Calculated properties

| compound | space group | method | result |
|---|---|---|---|
| SnPdTi2 | I4/mmm | r²SCAN | E_f -0.52 eV per atom |
| PdMnLi4O6 | C2 | r2SCAN+U | EFG Vzz (Mn) -0.53 ×10²¹ V/m²; Mn-site field-gradient asymmetry parameter 0.90; abs(CQ) for Mn 4.26 MHz; highest-frequency Mn NQR line 1.15 MHz |